[GGA-PBEsol] stannite Cu₂CdGeSe₄ [I4̄2m], copper-site iron, on 1 of 8 sublattice sites: theoretical HOMO-LUMO energy gap ΔEHL = 0.000 eV
[HSE] monoclinic In₂Al₂BP₅ [Cm]: lattice parameter a = 12.62 angstrom, unit cell dimension b = 3.814 angstrom, lattice constant c = 9.508 angstrom, theoretical density = 3.694 g cm⁻³, mean nearest-neighbour distance = 2.251 angstrom, ∠(a, c) of the conventional cell = 118.0 degrees
[GGA-PBEsol] orthorhombic Y₂IrRh₃Ge₄ [C222], germanium-site indium (next to 1 Ge and 4 Rh), on 1 of 12 sublattice sites: substitution energy E_sub = 1.38 eV
[r²SCAN+SOC] orthorhombic Ir₅Rh₃ [Cmmm], neutral iridium vacancy defect (site 3 of 3), 32-atom supercell, Ir-rich conditions (remark: doubtful: it includes the strain energy of another functional's geometry): formation enthalpy = 1.64 eV